Computed values

* added W atom in organosilicate glass (SiCOH), methyl-to-silicon ratio 2:3, q = 0, mean over supercells: DD-PBE0 on r²SCAN geometries (remark: not checked against measurements; the glass is a bond-switching model; an electronic state is unsure; a saddle is unconfirmed; a lower path may be missing; charge or spin leaves the guest in some cells) barrier to migrate 10 Å from its lowest site 5.67 eV